Computed values

crystal	symmetry	functional	result
monoclinic CrRu$_{5}$	Cm	r²SCAN	avg. Bader vol. (Cr) 9.9 Å^3; avg. Bader vol. (Ru) 14.1 Å^3
trigonal NpHgSrBr6	P312, #149	r²SCAN+rVV10 shifted to the HSE06 gap	refractive index n (λ → ∞) 2.12; optical permittivity ε$_{opt}$ 4.50; optical constant n at 589 nm 1.92; optical birefringence (λ → ∞) 0.020; birefringence at 589 nm 0.053; energy at which direct absorption first reaches 1 per micrometre 1.16 eV
orthorhombic YVSb$_{3}$	Pbcm	r²SCAN	magnitude of the V spin magnetic moment with spin-orbit coupling 2.01 μB
hexagonal Ni$_{2}$TaSn	P6$_{3}$/mmc	r²SCAN	λ at the reflectance dip 660 nm; reflectance R(λ$_{dip}$) 46 %
rhombohedral Sr$_{4}$Ag$_{2}$In	R$\bar{3}$m	r²SCAN	N_4d(E$_{F}$) of Sr in states/(eV·Sr atom) 0.58; N_4d(E$_{F}$) of Ag in states/(eV·Ag atom) 0.038; N_5s(E$_{F}$) of In in states/(eV·In atom) 0.020; N_5p(E$_{F}$) of In in states/(eV·In atom) 1.19
orthorhombic Na$_{2}$NpCl$_{5}$	Cmcm	r²SCAN+rVV10	hull distance 108 meV/atom; crystal binding energy relative to isolated atoms 3.95 eV atom⁻¹; density 3.13 g/cm3; formation energy with SOC -2.203 eV atom⁻¹
monoclinic K$_{2}$LiPt$_{2}$O$_{6}$	C2/m	r²SCAN	occupation n_3p per K atom 5.9; mean energy of the filled potassium 3p states measured from the Fermi level -12.90 eV; occupation n_5d per Pt atom 7.5; mean energy of the filled platinum 5d states measured from the Fermi level -3.90 eV; occupation n_2p per O atom 4.9; mean energy of the filled oxygen 2p states measured from the Fermi level -3.18 eV
rhombohedral Y$_{2}$SiTe	R$\bar{3}$m	r²SCAN+rVV10	yttrium electric field gradient (V$_{zz}$) 0.56 ×10²¹ V/m²; yttrium electric field gradient (EFG) asymmetry parameter 0.00; silicon electric field gradient (V$_{zz}$) 0.07 ×10²¹ V/m²; silicon electric field gradient (EFG) asymmetry parameter 0.00; tellurium electric field gradient (V$_{zz}$) 0.39 ×10²¹ V/m²; tellurium electric field gradient (EFG) asymmetry parameter 0.00